[PBEsol] BaCdO2 [Pnma]: lowest optical-branch frequency at the BZ center (negative for an imaginary mode) = 49.44 cm⁻¹
[PBEsol] GaAl2InAsSb3 [Pm, No. 6]: lowest optical-branch frequency at the BZ center (negative for an imaginary mode) = 31.00 cm⁻¹
[PBEsol] InBr [Cmcm, No. 63]: lowest optical-branch frequency at the BZ center (negative for an imaginary mode) = 23.11 cm⁻¹
[PBEsol] CdK2SiO4 [I-4, No. 82]: lowest optical-branch frequency at the BZ center (negative for an imaginary mode) = 60.82 cm⁻¹, relative permittivity ε_r (electronic contribution, averaged over directions) = 3.030, isotropically averaged refractive index n(λ → ∞) = 1.740, extraordinary minus ordinary refractive index = -0.027
[r2SCAN] Sc2S2O6ClF [Pm, No. 6], on the lattice of Sc2Se2O6ClF: lowest optical-branch frequency at the BZ center (negative for an imaginary mode) = 78.26 cm⁻¹, relative permittivity ε_r (electronic contribution, averaged over directions) = 3.008, isotropically averaged refractive index n(λ → ∞) = 1.734
[Hartree-Fock] CdLiAgSiS4 [I-4, No. 82]: lowest optical-branch frequency at the BZ center (negative for an imaginary mode) = 58.06 cm⁻¹
[r2SCAN] Ga2Ru2YC [P4/mmm, No. 123]: lowest optical-branch frequency at the BZ center (negative for an imaginary mode) = 105.4 cm⁻¹
[PBEsol] Al2In3Sb2As3 [R3m, No. 160], +1% uniaxial strain along [1-100]: lowest optical-branch frequency at the BZ center (negative for an imaginary mode) = 28.08 cm⁻¹
[PBEsol] GaAlIn2As2Sb2 [Pm, No. 6], on the lattice of In2AlGaP2Sb2: lowest optical-branch frequency at the BZ center (negative for an imaginary mode) = 33.47 cm⁻¹
[r2SCAN] RhPdO2 [R-3m], -3% uniaxial strain along [11-20]: lowest optical-branch frequency at the BZ center (negative for an imaginary mode) = 141.6 cm⁻¹
[PBEsol] SrO2 [C2/c, No. 15], at 10 GPa: lowest optical-branch frequency at the BZ center (negative for an imaginary mode) = 85.86 cm⁻¹
[PET-OMAD-S+D3(BJ) (machine-learned potential)] TaS2H [R3m, No. 160]: lowest optical-branch frequency at the BZ center (negative for an imaginary mode) = 268.2 cm⁻¹
[PET-OMat-S (machine-learned potential)] Rh2Re [Cmcm, No. 63]: lowest optical-branch frequency at the BZ center (negative for an imaginary mode) = 90.03 cm⁻¹
[PBEsol] delafossite CuYO2 [R-3m, No. 166], +2% biaxial strain in the (11-20) plane: lowest optical-branch frequency at the BZ center (negative for an imaginary mode) = 122.9 cm⁻¹, relative permittivity ε_r (electronic contribution, averaged over directions) = 5.015, isotropically averaged refractive index n(λ → ∞) = 2.239
[N12] Sc2O2S [P-3m1, No. 164]: lowest optical-branch frequency at the BZ center (negative for an imaginary mode) = 197.2 cm⁻¹, relative permittivity ε_r (electronic contribution, averaged over directions) = 6.432, isotropically averaged refractive index n(λ → ∞) = 2.536, extraordinary minus ordinary refractive index = -0.021
[HSE06] ZnAu3 [P4/mmm, No. 123]: lowest optical-branch frequency at the BZ center (negative for an imaginary mode) = 55.67 cm⁻¹
[PBEsol] MgCdSSe [P3m1], at 3 GPa: lowest optical-branch frequency at the BZ center (negative for an imaginary mode) = 40.30 cm⁻¹, average lattice thermal conductivity at room temperature = 5.808 W/(m·K), phonon thermal conductivity κ_ph in the plane normal to c at room temperature = 6.038 W/(m·K), lattice thermal conductivity parallel to c (300 K) = 5.347 W/(m·K), average κ_L at room temperature (isotopically pure) = 5.931 W/(m·K)
[PBEsol] LaAgF4 [P4/mmm, No. 123]: lowest optical-branch frequency at the BZ center (negative for an imaginary mode) = 73.97 cm⁻¹, relative permittivity ε_r (electronic contribution, averaged over directions) = 2.812, average linear thermal expansion coefficient at room temperature = 21.75 10⁻⁶/K, linear thermal expansion coefficient perpendicular to the c axis at room temperature = 16.18 10⁻⁶/K, linear thermal expansion coefficient parallel to the c axis at room temperature = 32.89 10⁻⁶/K, mode-averaged Grüneisen parameter at room temperature = 1.938
[MACE-MPA-0 (machine-learned potential)] MnGaSn [I4mm], on the lattice of MnAlSn: lowest optical-branch frequency at the BZ center (negative for an imaginary mode) = 82.00 cm⁻¹
[PET-OMAD-S (machine-learned potential)] Rb5Cs3S4 [Pm, No. 6]: lowest optical-branch frequency at the BZ center (negative for an imaginary mode) = 28.10 cm⁻¹
[HSE06] MgScAu2Si2 [P-6m2]: lowest optical-branch frequency at the BZ center (negative for an imaginary mode) = 77.28 cm⁻¹
[r2SCAN] Pb3S2Se [C2/c]: lowest optical-branch frequency at the BZ center (negative for an imaginary mode) = 10.50 cm⁻¹
[PBEsol] AgAuZr2 [I4/mmm, No. 139]: lowest optical-branch frequency at the BZ center (negative for an imaginary mode) = 95.90 cm⁻¹, basal-plane ρ_e-ph at room temperature = 19.54 micro-ohm cm, phonon-induced electrical resistivity in the c direction at room temperature = 23.41 micro-ohm cm, λ_e-ph = 0.762, electron mean free path at room temperature = 3.675 nm
[PET-MAD-S 1.6 (machine-learned potential)] SnS2 [Pbca, No. 61], on the lattice of ZrS2: lowest optical-branch frequency at the BZ center (negative for an imaginary mode) = 51.35 cm⁻¹